DFT results

AlNiCa, thin film exposing the (010) face, thickness t ≈ 8 Å (ordered-cell indices), Co substitution at the outermost Ni sites | DFT (r2SCAN) | total magnetic moment per atom 0.2 μ_B/atom
MoV(110) slab in Fd-3m, no. 227, film 4.3 angstroms in thickness | DFT (PBEsol) | surface formation energy 3.0 J m-2
VNiCo₄S₈ in R3m, no. 160 | DFT (PBEsol) | DOS near E_F (about ±0.4 eV) 0.516 states/eV per atom | spin polarisation in the vicinity of the Fermi level -5.88 % | highest spin moment of any atom 0.598 μB
ZrSn4S4Se6 in P3m1, P substituting for Se (site 4 of 6), 1 in 18 | TM (remark: doubtful: the moment doesn't fit the electron count, so bands are partly filled on this k-mesh) | theoretical width of the largest electronic gap close to E_F 0.365 eV | theoretical highest occupied to lowest unoccupied eigenvalue gap 0.000 eV